Computed values

With r²SCAN+rVV10, we obtain for rhombohedral Rb₃Ce₃CdS₈ in R3̄m, no. 166 a Ce magnetic moment of 0.39 μ_B.
With r²SCAN+U, we obtain for Sr2VO(PO4)2 in Cc a P–O nearest-neighbor distance of 1.52 Å, a V–O nearest-neighbor distance of 1.66 Å and a Sr–O nearest-neighbor distance of 2.50 Å.
With r2SCAN, we obtain for tetragonal Ca₂Ag₃InSn₄ in P4̄m2, no. 115 a N(EF) of 0.21 per eV per atom.
Calculations on Sr2IO5 in C2 with HSE06 yield a max abs(m) in O atomic spheres of 0.17 μ_B.
With r²SCAN+rVV10, we obtain for triclinic C₁₃H₉Cl₂N₅O₂S in P1̄, no. 2 a Bader volume averaged over C sites of 10.4 Å³, a Bader volume averaged over H sites of 5.6 Å³, a Bader volume averaged over O sites of 17.4 Å³, a Bader volume averaged over N sites of 13.3 Å³, a Bader volume averaged over S sites of 5.6 Å³ and a Bader volume averaged over Cl sites of 28.3 Å³.
With r2SCAN, we obtain for rhombohedral Ca₃MnSc₃Se₈ in R3̄m, no. 166 a 3d-projected local density of states at the Fermi level per eV per calcium atom of 0.22, a 3d-projected local density of states at the Fermi level per eV per manganese atom of 0.044, a 3d-projected local density of states at the Fermi level per eV per scandium atom of 0.84 and a 4p-projected local density of states at the Fermi level per eV per selenium atom of 0.025.
Calculations on monoclinic Ag₂ZnMnO₄ in P2/m, no. 10 with r²SCAN+U yield a ΔE to next VB (same spin) of 0.16 eV.
With r2SCAN, we obtain for the 193Ir Mössbauer spectrum of Sr2Ni2Ir in C2/c an Ir isomer shift δ (vs. Ir metal) of 1.81 mm/s.